crystal & system & method & remark & result \\
\hline
Si–O scission in Si(OH)₃-OH by HF(aq) & no further explicit waters, etchant at 1 mol/L, an alternative to the lowest path found, associative path & DLPNO-CCSD(T)/CBS//B3LYP-D4 plus ωB97M-V/SMD solvation & this method missed its lab check & ΔG‡(25 °C, largest rise from reactants or any earlier minimum) 106.6 kJ/mol \\
oxidation of the Si–H bond in the silicon cluster model SiH(SiH₃)₂–H by aqueous Cl₂ & +3 explicit H2O, 1 M etchant, 1-step oxidation & ωB97M-V/C-PCM//B3LYP-D4 & this method missed its lab check & ΔG‡(25 °C, largest rise from reactants or any earlier minimum) 58.9 kJ/mol; log10 of the pseudo-first-order Eyring rate constant per bond in s⁻¹ at 25 °C and 1 mol/L etchant 2.5 \\
aqueous ring-opening hydrolysis of Si(NH₂)₂NH(SiH₂NH) (a cluster representing silicon nitride) via H₃PO₄-assisted Si–N cleavage at Si(NH₂)₂-NH & 3 additional explicit H₂O, etchant at 1 mol L⁻¹, alternative pathway (associative) rather than the lowest found & r2SCAN-D4/SMD//B3LYP-D4 & this method missed its lab check; ωB97M-V's Si-N barriers are far below those from measured etch rates & ΔG‡(25 °C, largest rise from reactants or any earlier minimum) 9.6 kJ/mol \\
Al–Sb bond oxidation in Al(OH)₂(H₂O)-SbH₂ (AlSb cluster model) by aqueous Br₂ & +3 explicit H2O, 1 M etchant, 1-step oxidation & LC-ωPBE-D3(BJ)/SMD//B3LYP-D4 & this method missed its lab check; the metal has fewer neighbors than in many solids, so may react far more easily than its film; the metal may hold too few waters; ωB97M-V's barriers on metals are below measured ones & ΔG‡(25 °C, largest rise from reactants or any earlier minimum) 36.5 kJ/mol; log10 of the pseudo-first-order Eyring rate constant per bond in s⁻¹ at 25 °C and 1 mol/L etchant 6.4 \\
OH⁻ attack on a Ga(OH)₂(H₂O)-PH₂ cluster representing GaP with Ga–P bond rupture in aqueous medium & 2 extra explicit H2O, [etchant] = 1 M, hydrolysis pathway & ωB97M-V/SMD//B3LYP-D4 & this method missed its lab check; the metal has fewer neighbors than in many solids, so may react far more easily than its film; the metal may hold too few waters; ωB97M-V's barriers on metals are below measured ones & ΔG‡(25 °C, largest rise from reactants or any earlier minimum) 94.2 kJ/mol; log10 of the pseudo-first-order Eyring rate constant per bond in s⁻¹ at 25 °C and 1 mol/L etchant -3.7 \\
the aqueous cleavage of the Si-O bond of Si(CH2SiH3)(OH)2-OSiH3 (a cluster model of a low-k film or a silane's monolayer) by HF & 3 further explicit waters, etchant at 1 mol/L, an alternative to the lowest path found, associative path & LC-ωPBE-D3(BJ)/SMD//B3LYP-D4 & this method missed its lab check & ΔG‡(25 °C, largest rise from reactants or any earlier minimum) 70.0 kJ/mol \\
HF₂⁻ attack on a Si(OH)F₂-OSiH₃ cluster representing SiO₂ with Si–O bond rupture in aqueous medium & no further explicit waters, etchant at 1 mol/L, associative path & r2SCAN-D4/SMD//B3LYP-D4 & this method missed its lab check; with so few waters the separated reactants lie too high, so the etchant seems too reactive & ΔG‡(25 °C, largest rise from reactants or any earlier minimum) 40.5 kJ/mol; log10 of the pseudo-first-order Eyring rate constant per bond in s⁻¹ at 25 °C and 1 mol/L etchant 5.7 \\
the aqueous cleavage of the Si-N bond of Si(NHSiH3)(OH)2-NHSiH3 (a cluster model of silicon nitride) by HF2⁻ & 3 further explicit waters, etchant at 1 mol/L, associative path & r2SCAN-D4/SMD//B3LYP-D4 & this method missed its lab check; ωB97M-V's Si-N barriers are far below those from measured etch rates & ΔG‡(25 °C, largest rise from reactants or any earlier minimum) 48.5 kJ/mol; log10 of the pseudo-first-order Eyring rate constant per bond in s⁻¹ at 25 °C and 1 mol/L etchant 4.3 \\
the aqueous cleavage of the Si-O bond of SiF3-OSi(OH)F2 (a cluster model of SiO2) by water & 3 further explicit waters, in pure water, associative path & ωB97M-V/SMD//B3LYP-D4 & this method missed its lab check & ΔG‡(25 °C, largest rise from reactants or any earlier minimum) 26.3 kJ/mol; base-10 logarithm of the per-bond Eyring rate (s⁻¹) in neat water at 25 °C 8.2 \\
H₃O⁺-assisted hydrolysis of Si(CH₃)₃–NHSiH₃ (a cluster mimicking SiCN) at the Si–N bond in water & 3 extra explicit H2O, [etchant] = 1 M, direct, adduct-free alternative to the lowest pathway found & ωB97M-V/C-PCM//B3LYP-D4 & this method missed its lab check; ωB97M-V's Si-N barriers are far below those from measured etch rates & ΔG‡(25 °C, largest rise from reactants or any earlier minimum) 37.6 kJ/mol \\
HF₂⁻-induced splitting of the Si–N bond of the water-solvated silicon nitride cluster Si(NH₂)₂F-NH₂ & 3 additional explicit H₂O, etchant at 1 mol L⁻¹, alternative pathway (associative) rather than the lowest found & LC-ωPBE-D3(BJ)/SMD//B3LYP-D4 & this method missed its lab check; ωB97M-V's Si-N barriers are far below those from measured etch rates & ΔG‡(25 °C, largest rise from reactants or any earlier minimum) 43.8 kJ/mol \\
aqueous oxidation of the Si-Si bond of SiH3-SiH3 (a cluster model of silicon) by H2O2 with HCl & 3 further explicit waters, etchant at 1 mol/L, its parts already together, an alternative to the lowest path found, multistep oxidation & LC-ωPBE-D3(BJ)/SMD//B3LYP-D4 & this method missed its lab check & ΔG‡(25 °C, largest rise from reactants or any earlier minimum) 149.9 kJ/mol \\